Task: estimate the DFT (PBEsol) result for ScBiS (P4/nmm) (remark: without LO-TO splitting).
Answer: highest Γ-point phonon frequency 309 cm-1

Q: What does DFT (PBEsol) give for WCrPt2 (Cmmm) (remark: not the ground state; without LO-TO splitting)?
A: The highest Γ-point phonon frequency is 218 cm-1.

Q: What does DFT (PBEsol) give for InGa3AsBi3 (Amm2) (remark: without LO-TO splitting)?
A: The highest Γ-point phonon frequency is 214 cm-1.

Q: What does MACE-MPA-0 (machine-learned potential) give for AuCo2Sn2 (Pmma) (remark: without LO-TO splitting)?
A: The highest Γ-point phonon frequency is 224 cm-1.